Simulation summary

RPBE//rev-vdW-DF2 predicts that the reaction MoCp2Cl2* → Mo(cyclo[CCHCHCHCH])CpCl2* + H* on Mo(110) precovered with 11.4 Si per nm² (1.75 nm² cell) (remark: the surface itself rearranges; it binds differently on the clean surface) has a ΔE_TS relative to the clean surface (gas-phase reference for both) of 1.67 eV. r2SCAN-D4/SMD//B3LYP-D4 gives the breaking of the Ge-O bond in a cluster model of GeO2, Ge(OH)3-OGe(OH)3, on reaction with H3PO4 in the aqueous phase (3 further explicit waters, etchant at 1 mol/L, associative path) (remark: this method missed its lab check) a Gibbs free energy of the product complex relative to the separated reactants at 25 °C of -0.6 kJ/mol. r2SCAN+rVV10 gives a Cl atom (bonded to Pt of the surface) of reacted SiMe3Cl (split into C3H9Si (on O) and Cl (on Pt)) on p(2×2)-O/Pt(111) (0.25 ML, fcc hollow) (coverage 0.94 per nm²) (remark: other products may be lower) a Cl(adsorbate)-Pt(surface) bond distance of 2.31 Å and a height relative to the topmost heavy atom of the surface before adsorption of 1.1 Å. LAK ΔSCF on r2SCAN geometries predicts that an O atom (neighbours Ga at 1.87 Å (which has 4 O), Ga at 1.91 Å (4 O), In at 2.33 Å (6 O), In at 2.37 Å (7 O); 3.96 Å from the defect) at an O vacancy (charge 0; the missing O was bonded to 3 In and 1 Ga; nearest metals In at 2.0 Å, In at 2.1 Å, In at 2.1 Å, Ga at 2.3 Å and Ga at 4.0 Å) in amorphous InGaO_x (In/Ga = 2/1) (remark: not checked against measurements; a learned potential made the glass; it may ionize in a larger cell) has an O 1s core-level binding energy shift relative to the O average in the defect-free film of 0.36 eV. r²SCAN gives one additional Cl atom incorporated in an amorphous W64B20N16 matrix (in one cell, at the most stable site, with nearby atoms W 2.40, W 2.47, W 2.48, N 2.72, W 2.77 Å away, without zero-point energy) (remark: not checked against measurements; a most stable site has a host atom moved to another place, and a lower one may have been missed; a learned potential made the glass) a dissolution energy per atom from gaseous Cl2 at the most stable site of 0.58 eV. r2SCAN+rVV10 gives the etch step HF(g) → F (on 1 Ru) + H (on 3 Ru) (HF breaking its H-F bond) on bare Ru(10-10) (0.92 nm² cell) (remark: r2SCAN+rVV10's magnetism here may be an artefact) a F-H separation at the saddle point (bond broken in the reaction) of 1.25 Å and a minimum possible magnitude of the TS imaginary frequency of 1220 1/cm. r²SCAN gives an O atom (bonded to 1 In and 3 Zn; to 2 In and 2 Zn without the defect; 3.94 Å from the defect) at interstitial H (charge -1; as H on metal; nearest metals Zn at 1.7 Å, In at 1.9 Å, In at 2.8 Å, Zn at 2.8 Å and Zn at 2.9 Å) in amorphous InZnO_x (In/Zn = 1/5) (remark: such values missed their lab check; a learned potential made the glass; usually not the lowest form at this charge) a C_Q(¹⁷O) of -1.24 MHz and a quadrupolar asymmetry parameter η_Q of 0.71. HSE06 on r2SCAN geometries predicts that a Ga atom (bonded to 4 O; 3.09 Å from the defect) at an O vacancy with one H 2.6 Å away (charge -1; as H on metal; the missing O was bonded to 3 In; the metals nearest to the vacant site are In at 1.5 Å, In at 2.0 Å, In at 2.3 Å, Ga at 3.1 Å and Zn at 3.2 Å) in non-crystalline In–Ga–Zn oxide with [In]:[Ga]:[Zn] = 2:3:1 (remark: such values missed their lab check; a learned potential made the glass; metals trap two of the electrons, and in HSE06 such forms are almost never as stable as charge +1) has a C_Q(⁷¹Ga) of -14.9 MHz. r²SCAN gives Be on the Ga site (Be_Ga) in wurtzite GaN [P6_3mc, hexagonal] (charge -1, C3v symmetry, atom: the defect's Be, with 4 N as neighbours) an Einstein frequency along the stiffest axis (all other atoms fixed) of 542 1/cm, an Einstein wavenumber along the intermediate principal axis (all other atoms fixed) of 538 1/cm and a lowest principal Einstein frequency of the atom with the rest of the lattice held fixed of 532 1/cm. B3LYP-D4/C-PCM gives the aqueous cleavage of the Si-O bond of Si(OH)2F-OSiH3 (a cluster model of SiO2) by H3PO4 (no further explicit waters, etchant at 1 mol/L, associative path) (remark: this method missed its lab check) a free energy difference at 25 °C between the two points that fix the ωB97M-V barrier (upper minus lower) of 63.3 kJ/mol. r2SCAN with a full core hole gives an O atom (neighbours In at 2.08 Å (which has 5 O), In at 2.09 Å (4 O), In at 2.18 Å (6 O); 2.61 Å from the defect) at an O vacancy (charge 0; the missing O was bonded to 3 In and 1 Zn; nearest metals In at 1.7 Å, Zn at 1.9 Å, In at 2.5 Å, In at 2.6 Å and In at 3.2 Å) in non-crystalline In–Ga–Zn oxide with [In]:[Ga]:[Zn] = 2:1:3 (remark: such values missed their lab check; a learned potential made the glass; includes a lasting rearrangement of the glass) an O K-edge onset energy relative to that of the same atom in the defect-free cell of -1.20 eV and a defect-induced shift of the same atom's O K-edge absorption centroid of -0.03 eV. r2SCAN-D4//ωB97X-D3(BJ) gives the gas-phase dissociative ionization e⁻ + SeMe(OtBu) → Se(OtBu) + CH3⁺ + 2 e⁻ (remark: not checked against measurements) a 0 K thermochemical threshold energy of 12.45 eV. rev-vdW-DF2 predicts that cleavage of SiH3Cl* into SiH3* and Cl* on CoSi(100) with Co/Si termination and 8.5 preadsorbed Cl per nm² (1.17 nm² cell) (remark: the saddle has no imaginary mode on a rigid slab; the layer rearranges into a higher form than its reference, and a lower one may exist) has a breaking Si-Cl bond distance at the TS of 2.70 Å, a net charge on the adsorbate at the saddle point (Bader partitioning) of -0.19 e and a zero-point energy correction to the forward activation energy of 0.01 eV. HSE predicts that Al on Zr's site next to Cl on O's site in monoclinic ZrO2 [P21/c] (charge +1, spin 1/2, on the O site with 3 Zr at a mean 2.09 Å, about C1 symmetry, nucleus: O with 1 Al at 1.97 Å and 3 Zr at 2.18 to 2.60 Å, 2.65 Å from the atom with the most spin) (remark: this charge is never the stable one; the sign means little, as η is near 1) has a ¹⁷O quadrupolar coupling constant C_Q of 1.50 MHz and an electric field gradient asymmetry parameter of 0.99. ωB97M-V//ωB97X-D3(BJ) predicts that the gas-phase abstraction Ir(acac)(cod) + CH3 → Ir(cyclo[CH2CH2CHCHCH2CHCHCH])(acac) + CH4 (acac: acetylacetonate, cod: 1,5-cyclooctadiene) (remark: this method missed its lab check on transition metals' reaction enthalpies) has an enthalpy change from reactants to products at 298 K of -57.0 kJ/mol, a Gibbs free energy of reaction at 100 °C and 1 bar of -59.4 kJ/mol, a Gibbs free energy of reaction at 200 °C and 1 bar of -60.0 kJ/mol, a Gibbs free energy of reaction at 300 °C and 1 bar of -60.5 kJ/mol and a Gibbs free energy of reaction at 400 °C and 1 bar of -61.0 kJ/mol. r2SCAN+rVV10 predicts that the band of the Si-H stretch of SiH bonded to three Si (one mode per cell) beside the reacting site before the step Si2H6(g) → SiH3* + SiH3* (at two bonded surface atoms (bare Si and bare Ge)) on otherwise H-covered Si(110) (1.3 nm² cell) has a mean length of the bonds involved in the stretch of 1.496 Å and a Cartesian interatomic force constant along the bond of 15.7 eV/Å². r²SCAN gives N-decorated O vacancy near the interface of amorphous HfO2 on amorphous In2O3 (5.4 Å into the amorphous HfO2 from interface 1) (remark: one site in one model; a nearby site is lower; a lower state of another sort isn't counted; a lower structure may be missing; the passivant doesn't stay bonded at the defect; includes a wider rearrangement of the stack; an unsure charge correction; not checked against measurements) a nitrogen binding energy (positive when bound, relative to the free atom) for E_F at the top of the valence band of amorphous In2O3 of 5.03 eV. r²SCAN gives a freestanding 0.7 nm thick membrane with (110) surface orientation, made of Nb [Im-3m, cubic] (3 atomic layers, with 6.4 H atoms/nm² adsorbed in an ordered layer on the top face) (remark: not checked against measurements) an E_ads per H atom (vs. ½ H2, negative = exothermic, ZPE excluded) of -1.02 eV. HISS predicts that Sc on Al's site next to interstitial H in wurtzite AlN [P63mc] (net spin 0 μB at charge +1 and 1 μB at charge 0, in a metastable form at charge 0) (remark: one charge is never the lowest (negative U); the carrier changes its orbital on the way; from an extrapolated curve; such barriers missed their lab check, and real ones can be far lower) has a classical barrier for electron capture at charge state +1 (configuration-coordinate diagram) of 0.03 eV. r2SCAN on HSE06 geometries gives the complex formed by La on the Hf site and W on the Hf site (La_Hf–W_Hf) in ordered Hf0.5Zr0.5O2 [Pc, monoclinic] (polar orthorhombic phase, Hf and Zr in alternate (001) planes, charge -2, spin 3/2, about C1 symmetry, nucleus: O with 2 Zr at 2.06 to 2.19 Å, 1 W at 2.16 Å and 1 La at 2.47 Å, 2.16 Å from the atom with the most spin) (remark: in a test radical the isotropic part was over 25% off the all-electron value) an a_iso(¹⁷O) of -6.51 MHz and a ¹⁷O anisotropic HFCC A_aniso (A∥ = A_iso + 2A_aniso) of 1.34 MHz. rev-vdW-DF2 gives the band of the O-H stretch of hydrogen-bonded OH bonded to two Al (the lower in wavenumber of 2 such; one mode per cell) at the reacting site before the step O-SiMe3* + Al2Me6 → O-Al2Me5* + SiMe4 (earlier: SiMe3(NMe2) binds at O-H and loses NMe2 as HNMe2) on hydroxylated α-Al2O3(0001), with 15.3 bridging OH per nm² (1.4 nm² cell) a mean length of the bonds involved in the stretch of 0.985 Å. HISS predicts that the complex formed by S on the O site and the Ga vacancy (S_O–V_Ga) in β-Ga2O3 (on the Ga site with 4 O neighbours at a mean 1.84 Å and the O site with 3 Ga neighbours at a mean 1.91 Å, net spin 0 μB at charge -1 and 1 μB at charge -2, in a metastable form at charge -1) (remark: the same atoms are lower as another defect; a lower electronic state was found; one charge is never the lowest (negative U); one vibration describes it poorly; from an extrapolated curve; such values missed their lab check) has a Huang–Rhys factor in charge state -2, starting from the geometry of charge state -1 of 88. r²SCAN predicts that an O atom (bonded to 2 In and 1 Ga; 1.72 Å from the defect) at interstitial H (charge -1; as a hydroxyl; nearest metals Ga at 2.4 Å, In at 2.6 Å, In at 2.7 Å, In at 2.7 Å and In at 3.2 Å) in non-crystalline In–Ga–Zn oxide with [In]:[Ga]:[Zn] = 10:1:1 (remark: such values missed their lab check; a learned potential made the glass; metals trap two of the electrons, and in HSE06 such forms are almost never as stable as charge +1; includes a lasting rearrangement of the glass) has a C_Q(¹⁷O) of 4.34 MHz and a quadrupolar asymmetry parameter η_Q of 0.37. r2SCAN+rVV10//rev-vdW-DF2 gives H transfer from adsorbed CH3CHCHC to the Mo/Si-terminated tetragonal MoSi2(110) surface to give CH2CHCHC* and H* (remark: the same calculation in rev-vdW-DF2 missed its lab check) an activation energy from the adsorbed reactant of 1.14 eV.